{"compound": "low-density non-crystalline InGaZnO4 (mass density 5.53 g/cm³)", "system": "In atom (neighbours O at 2.07, 2.08, 2.09, 2.23, 2.27 and 2.49 Å; nearest metal Zn at 3.05 Å; 4.7 Å from the defect) at an O vacancy (charge +1; the missing O was bonded to 1 In, 1 Ga and 2 Zn; nearest metals Ga at 1.8 Å, Zn at 2.0 Å, In at 2.3 Å, Zn at 2.6 Å and Ga at 3.5 Å)", "method": "DFT-r2SCAN", "remark": "not checked against measurements; a learned potential made the glass; this method's Ga and In couplings were 30 to 70% too small in two measured radicals; the isotropic part lacks core polarization; this form is never the stable one in HSE06", "isotropic part of the ¹¹⁵In hyperfine tensor [MHz]": 103, "A_min(¹¹⁵In) (hyperfine principal value of smallest magnitude) [MHz]": 101, "middle eigenvalue of the In-115 hyperfine matrix (ordered by magnitude) [MHz]": 101, "A_max(¹¹⁵In) (hyperfine principal value of largest magnitude) [MHz]": 108}
{"compound": "non-crystalline In-Zn oxide of metal composition In:Zn = 1:2", "system": "In atom (neighbours O at 2.11, 2.14, 2.16, 2.20, 2.22 and 2.28 Å; nearest metal Zn at 2.92 Å; 2.82 Å from the defect) at interstitial H (charge 0; as H on metal; nearest metals Zn at 1.7 Å, In at 2.0 Å, Zn at 2.3 Å, In at 2.8 Å and In at 2.9 Å)", "method": "HSE06 on r2SCAN geometries", "remark": "a learned potential made the glass; the structure isn't a minimum in HSE06; this method's Ga and In couplings were 30 to 70% too small in two measured radicals; the isotropic part lacks core polarization; this form is never the stable one in HSE06", "isotropic part of the ¹¹⁵In hyperfine tensor [MHz]": -43.8, "A_min(¹¹⁵In) (hyperfine principal value of smallest magnitude) [MHz]": -43.2, "middle eigenvalue of the In-115 hyperfine matrix (ordered by magnitude) [MHz]": -43.6, "A_max(¹¹⁵In) (hyperfine principal value of largest magnitude) [MHz]": -44.6}
{"compound": "amorphous In-Ga-Zn oxide (In:Ga:Zn = 1:3:2)", "system": "In atom (neighbours O at 2.06, 2.07, 2.14, 2.16 and 2.34 Å; nearest metal In at 3.34 Å; 3.65 Å from the defect) at an O vacancy holding one H (charge 0; as H on metal; the missing O was bonded to 2 Ga and 1 Zn; nearest metals Ga at 1.7 Å, Zn at 1.9 Å, Ga at 1.9 Å, Ga at 2.9 Å and Zn at 3.5 Å)", "method": "HSE06 on r2SCAN geometries", "remark": "not checked against measurements; a learned potential made the glass; this method's Ga and In couplings were 30 to 70% too small in two measured radicals; the isotropic part lacks core polarization; this form is never the stable one in HSE06", "isotropic part of the ¹¹⁵In hyperfine tensor [MHz]": 38.2, "A_min(¹¹⁵In) (hyperfine principal value of smallest magnitude) [MHz]": 36.9, "middle eigenvalue of the In-115 hyperfine matrix (ordered by magnitude) [MHz]": 37.2, "A_max(¹¹⁵In) (hyperfine principal value of largest magnitude) [MHz]": 40.4}
{"compound": "amorphous In-Ga-Zn-O (In:Ga:Zn = 3:1:1)", "system": "In atom (neighbours O at 2.09, 2.16, 2.19 and 2.32 Å; nearest metal Zn at 3.16 Å; 2.14 Å from the defect) with the most spin in its sphere at an O vacancy (charge +1; the missing O was bonded to 1 In and 3 Zn; nearest metals In at 2.1 Å, Zn at 2.2 Å, Zn at 2.5 Å, Zn at 2.7 Å and Zn at 3.3 Å)", "method": "DFT-r2SCAN", "remark": "not checked against measurements; a learned potential made the glass; it may ionize in a larger cell; this method's Ga and In couplings were 30 to 70% too small in two measured radicals; the isotropic part lacks core polarization; this form is never the stable one in HSE06", "isotropic part of the ¹¹⁵In hyperfine tensor [MHz]": 3766, "A_min(¹¹⁵In) (hyperfine principal value of smallest magnitude) [MHz]": 3718, "middle eigenvalue of the In-115 hyperfine matrix (ordered by magnitude) [MHz]": 3724, "A_max(¹¹⁵In) (hyperfine principal value of largest magnitude) [MHz]": 3857}
{"compound": "amorphous In-Ga-Zn oxide (In:Ga:Zn = 1:1:2)", "system": "In atom (neighbours O at 2.14, 2.14, 2.21 and 2.27 Å; nearest metal In at 3.40 Å; 2.09 Å from the defect) with the most spin in its sphere at an O vacancy holding two H (charge +1; as H2; the missing O was bonded to 2 In and 2 Zn; nearest metals In at 2.1 Å, Zn at 2.3 Å, In at 2.6 Å, Zn at 3.0 Å and Ga at 3.4 Å)", "method": "HSE06 on r2SCAN geometries", "remark": "not checked against measurements; a learned potential made the glass; it may ionize in a larger cell; this method's Ga and In couplings were 30 to 70% too small in two measured radicals; the isotropic part lacks core polarization; this form is never the stable one in HSE06", "isotropic part of the ¹¹⁵In hyperfine tensor [MHz]": 5823, "A_min(¹¹⁵In) (hyperfine principal value of smallest magnitude) [MHz]": 5738, "middle eigenvalue of the In-115 hyperfine matrix (ordered by magnitude) [MHz]": 5743, "A_max(¹¹⁵In) (hyperfine principal value of largest magnitude) [MHz]": 5988}
{"compound": "amorphous In-Ga-Zn-O (In:Ga:Zn = 1:2:1)", "system": "In atom (neighbours O at 2.06, 2.14, 2.15, 2.18, 2.27 and 2.43 Å; nearest metal Zn at 3.11 Å; 4.31 Å from the defect) at an O vacancy (charge +1; the missing O was bonded to 3 Ga; nearest metals Ga at 1.7 Å, Ga at 2.7 Å, Ga at 3.2 Å, Zn at 3.3 Å and Zn at 3.4 Å)", "method": "HSE06 on r2SCAN geometries", "remark": "not checked against measurements; a learned potential made the glass; this method's Ga and In couplings were 30 to 70% too small in two measured radicals; the isotropic part lacks core polarization; this form is never the stable one in HSE06", "isotropic part of the ¹¹⁵In hyperfine tensor [MHz]": 65.3, "A_min(¹¹⁵In) (hyperfine principal value of smallest magnitude) [MHz]": 64.4, "middle eigenvalue of the In-115 hyperfine matrix (ordered by magnitude) [MHz]": 65.1, "A_max(¹¹⁵In) (hyperfine principal value of largest magnitude) [MHz]": 66.3}
{"compound": "amorphous In-Zn oxide (In:Zn = 1:5)", "system": "In atom (neighbours O at 2.15, 2.16, 2.22 and 2.23 Å; nearest metal Zn at 2.93 Å; 1.97 Å from the defect) with the most spin in its sphere at an O vacancy (charge +1; the missing O was bonded to 3 In; nearest metals In at 2.0 Å, In at 2.0 Å, In at 2.2 Å, Zn at 3.2 Å and Zn at 3.2 Å)", "method": "DFT-r2SCAN", "remark": "not checked against measurements; a learned potential made the glass; it may ionize in a larger cell; this method's Ga and In couplings were 30 to 70% too small in two measured radicals; the isotropic part lacks core polarization; this form is never the stable one in HSE06", "isotropic part of the ¹¹⁵In hyperfine tensor [MHz]": 2264, "A_min(¹¹⁵In) (hyperfine principal value of smallest magnitude) [MHz]": 2206, "middle eigenvalue of the In-115 hyperfine matrix (ordered by magnitude) [MHz]": 2209, "A_max(¹¹⁵In) (hyperfine principal value of largest magnitude) [MHz]": 2378}
{"compound": "amorphous In-Ga-Zn oxide (In:Ga:Zn = 2:1:2)", "system": "In atom (neighbours O at 2.09, 2.14, 2.17, 2.18, 2.29 and 2.29 Å; nearest metal Ga at 3.10 Å; 4.94 Å from the defect) at an O vacancy (charge +1; the missing O was bonded to 1 In, 1 Ga and 1 Zn; nearest metals Ga at 1.9 Å, Zn at 2.1 Å, Zn at 2.6 Å, In at 3.0 Å and Ga at 3.7 Å)", "method": "HSE06 on r2SCAN geometries", "remark": "not checked against measurements; a learned potential made the glass; this method's Ga and In couplings were 30 to 70% too small in two measured radicals; the isotropic part lacks core polarization; this form is never the stable one in HSE06", "isotropic part of the ¹¹⁵In hyperfine tensor [MHz]": 68.6, "A_min(¹¹⁵In) (hyperfine principal value of smallest magnitude) [MHz]": 65.5, "middle eigenvalue of the In-115 hyperfine matrix (ordered by magnitude) [MHz]": 65.8, "A_max(¹¹⁵In) (hyperfine principal value of largest magnitude) [MHz]": 74.6}
{"compound": "amorphous In-Ga-Zn-O (In:Ga:Zn = 2:1:1)", "system": "In atom (neighbours O at 2.19, 2.20, 2.21, 2.21, 2.23 and 2.29 Å; nearest metal Zn at 3.25 Å; 3.28 Å from the defect) at interstitial H (charge 0; as H on metal; nearest metals Zn at 1.8 Å, Zn at 1.9 Å, In at 2.0 Å, Zn at 2.4 Å and Ga at 3.2 Å)", "method": "DFT-r2SCAN", "remark": "a learned potential made the glass; this method's Ga and In couplings were 30 to 70% too small in two measured radicals; the isotropic part lacks core polarization; this form is never the stable one in HSE06", "isotropic part of the ¹¹⁵In hyperfine tensor [MHz]": -36.7, "A_min(¹¹⁵In) (hyperfine principal value of smallest magnitude) [MHz]": -36.1, "middle eigenvalue of the In-115 hyperfine matrix (ordered by magnitude) [MHz]": -36.6, "A_max(¹¹⁵In) (hyperfine principal value of largest magnitude) [MHz]": -37.5}
{"compound": "amorphous In-Ga-Zn-O (In:Ga:Zn = 4:1:1)", "system": "In atom (neighbours O at 2.04, 2.08, 2.09 and 2.09 Å; H at 2.21 Å; nearest metal Zn at 3.12 Å; 2.21 Å from the defect) at interstitial H (charge 0; as H on metal; nearest metals Zn at 2.0 Å, In at 2.2 Å, Zn at 2.6 Å, In at 2.8 Å and In at 3.1 Å)", "method": "HSE06 on r2SCAN geometries", "remark": "a learned potential made the glass; the structure isn't a minimum in HSE06; this method's Ga and In couplings were 30 to 70% too small in two measured radicals; the isotropic part lacks core polarization; this form is never the stable one in HSE06", "isotropic part of the ¹¹⁵In hyperfine tensor [MHz]": -300, "A_min(¹¹⁵In) (hyperfine principal value of smallest magnitude) [MHz]": -276, "middle eigenvalue of the In-115 hyperfine matrix (ordered by magnitude) [MHz]": -309, "A_max(¹¹⁵In) (hyperfine principal value of largest magnitude) [MHz]": -315}
{"compound": "amorphous In-Ga-Zn oxide (In:Ga:Zn = 3:2:1)", "system": "In atom (neighbours O at 2.04, 2.07, 2.07 and 2.08 Å; nearest metal Ga at 3.34 Å; 4.24 Å from the defect) at an O vacancy holding one H (charge 0; as H on metal; the missing O was bonded to 3 In; nearest metals In at 2.0 Å, In at 2.3 Å, In at 2.5 Å, In at 3.0 Å and In at 3.5 Å)", "method": "LAK on r2SCAN geometries", "remark": "not checked against measurements; a learned potential made the glass; it may ionize in a larger cell; the isotropic part lacks core polarization; this form is never the stable one in HSE06", "isotropic part of the ¹¹⁵In hyperfine tensor [MHz]": 58.0, "A_min(¹¹⁵In) (hyperfine principal value of smallest magnitude) [MHz]": 57.6, "middle eigenvalue of the In-115 hyperfine matrix (ordered by magnitude) [MHz]": 57.7, "A_max(¹¹⁵In) (hyperfine principal value of largest magnitude) [MHz]": 58.7}
{"compound": "amorphous In-Ga-Zn-O (In:Ga:Zn = 3:1:2)", "system": "In atom (neighbours O at 2.07, 2.09, 2.09, 2.30 and 2.37 Å; nearest metal Zn at 2.87 Å; 4.83 Å from the defect) at an O vacancy (charge +1; the missing O was bonded to 3 In and 1 Zn; nearest metals Zn at 1.7 Å, In at 2.1 Å, In at 2.4 Å, In at 2.7 Å and In at 3.4 Å)", "method": "HSE06 on r2SCAN geometries", "remark": "not checked against measurements; a learned potential made the glass; it may ionize in a larger cell; this method's Ga and In couplings were 30 to 70% too small in two measured radicals; the isotropic part lacks core polarization; this form is never the stable one in HSE06", "isotropic part of the ¹¹⁵In hyperfine tensor [MHz]": 141, "A_min(¹¹⁵In) (hyperfine principal value of smallest magnitude) [MHz]": 139, "middle eigenvalue of the In-115 hyperfine matrix (ordered by magnitude) [MHz]": 140, "A_max(¹¹⁵In) (hyperfine principal value of largest magnitude) [MHz]": 143}